Calculated properties

Q: What does r2SCAN+rVV10 give for the reaction [C6H5N]H* + AlH3(NMe3) → [C6H5N]AlH2(NMe3)* + H2 (AlH3(NMe3) = trihydrido(trimethylamine)aluminium) at a full inhibitor layer of aniline (bound by aniline → C6H6N* + ½ H2; 4.5 per nm²) on clean TiN (100) facet (1.78 nm² cell) (remark: not checked against measurements)?
A: The apparent barrier (transition state vs. separated reactants) is 1.78 eV, the E(adsorbed products) − E(separated reactants) is 0.82 eV and the net reaction energy with reactants and products at infinite separation is 0.60 eV.

Task: estimate the transition-state theory on ωB97M-V//r2SCAN+rVV10 result for the reaction O-H* + Cu(dmap)2 → O-Cu(dmap)* + Hdmap (Cu(dmap)2 = bis(1-dimethylamino-2-propoxo)copper) on methylated a-SiO$_{2}$ representing SiOCH, with surface densities of 2.8 nm⁻² for Si-CH$_{3}$ and 1.4 nm⁻² for OH (1.45 nm² cell, gas at 10 Pa) (remark: not checked against measurements; one patch of a glass that a learned potential made; the slab may have a lower form).
Answer: activation energy from the local Arrhenius slope for gaseous product desorption at 250 °C 1.10 eV and log10 of the first-order rate constant for desorption of the gaseous product in s⁻¹ at 250 °C 8.7